According to HSE06, As4CsH4Rb3 (P1, triclinic) has a mean bond length at the Rb site for 3-fold coordination of 2.986 Å.